Calculated properties

* orthorhombic Fe1 Ni1 Si1 (Pnma): DFT (PBE) energy of the lowest non-ferromagnetic order relative to the ferromagnetic state 42 meV per magnetic atom
* monoclinic Ba1 K1 O4 Ru1 (C2/m): r2SCAN meta-GGA energy of the lowest non-ferromagnetic order relative to the ferromagnetic state -111 meV per magnetic atom
* orthorhombic Co1 Ge2 Mn2 (Pmma): r2SCAN meta-GGA energy of the lowest non-ferromagnetic order relative to the ferromagnetic state 48 meV per magnetic atom
* tetragonal As3 Rh3 Ti2 V1 (I-4m2): r2SCAN meta-GGA (remark: the magnetic order is undecided) energy of the lowest non-ferromagnetic order relative to the ferromagnetic state 1 meV per magnetic atom
* triclinic Cr1 Mn1 O6 V1 (P-1): r²SCAN+U energy of the lowest non-ferromagnetic order relative to the ferromagnetic state -1 meV per magnetic atom
* tetragonal Li1 Ni8 (I4/mmm): r2SCAN meta-GGA energy of the lowest non-ferromagnetic order relative to the ferromagnetic state 60 meV per magnetic atom
* Fe8N7 (R-3m): r2SCAN meta-GGA energy of the lowest non-ferromagnetic order relative to the ferromagnetic state -451 meV per magnetic atom
* tetragonal Cr1 Ge1 O4 (I4<sub>1</sub>/a): r²SCAN+U energy of the lowest non-ferromagnetic order relative to the ferromagnetic state 35 meV per magnetic atom
* FeScO2(OH)2 (Cc): r²SCAN+U energy of the lowest non-ferromagnetic order relative to the ferromagnetic state -90 meV per magnetic atom
* monoclinic Bi1 Mn3 Na3 P2 (C2/m): r²SCAN+rVV10 energy of the lowest non-ferromagnetic order relative to the ferromagnetic state -455 meV per magnetic atom
* monoclinic As1 Co1 Cr1 O5 (C2/c): r²SCAN+U energy of the lowest non-ferromagnetic order relative to the ferromagnetic state -11 meV per magnetic atom
* cubic Al2 Fe1 Ni1 (Fm-3m): r2SCAN meta-GGA energy of the lowest non-ferromagnetic order relative to the ferromagnetic state -107 meV per magnetic atom
* monoclinic Mg3 O5 V2 (C2/m): r2SCAN meta-GGA energy of the lowest non-ferromagnetic order relative to the ferromagnetic state -300 meV per magnetic atom
* cubic Al1 Eu2 O6 Si1 (Fm-3m): r2SCAN meta-GGA energy of the lowest non-ferromagnetic order relative to the ferromagnetic state 10 meV per magnetic atom
* TiMnPt (P4/nmm): r2SCAN meta-GGA energy of the lowest non-ferromagnetic order relative to the ferromagnetic state -309 meV per magnetic atom
* Na2MnH2O (Cc): r2SCAN meta-GGA energy of the lowest non-ferromagnetic order relative to the ferromagnetic state -234 meV per magnetic atom
* tetragonal Mn1 Ni2 Pd1 (P4/mmm): r2SCAN meta-GGA energy of the lowest non-ferromagnetic order relative to the ferromagnetic state 111 meV per magnetic atom
* orthorhombic Mn1 Ni4 Th1 (Cmmm): r2SCAN meta-GGA energy of the lowest non-ferromagnetic order relative to the ferromagnetic state 60 meV per magnetic atom
* FeO (P2): r²SCAN+U energy of the lowest non-ferromagnetic order relative to the ferromagnetic state -45 meV per magnetic atom
* monoclinic Mn1 O2 (P2/m): r²SCAN+U energy of the lowest non-ferromagnetic order relative to the ferromagnetic state -13 meV per magnetic atom
* monoclinic Fe1 Li2 O4 Pd1 (P2/m): r2SCAN meta-GGA energy of the lowest non-ferromagnetic order relative to the ferromagnetic state -4 meV per magnetic atom
* rhombohedral Ga1 In2 Mn1 O6 (R3m): r2SCAN meta-GGA energy of the lowest non-ferromagnetic order relative to the ferromagnetic state -74 meV per magnetic atom
* Na2OsTaO6 (P21/c): r2SCAN meta-GGA energy of the lowest non-ferromagnetic order relative to the ferromagnetic state -272.9 meV per magnetic atom
* tetragonal O4 Pb1 Tc1 (I4<sub>1</sub>/a): r2SCAN meta-GGA energy of the lowest non-ferromagnetic order relative to the ferromagnetic state -15 meV per magnetic atom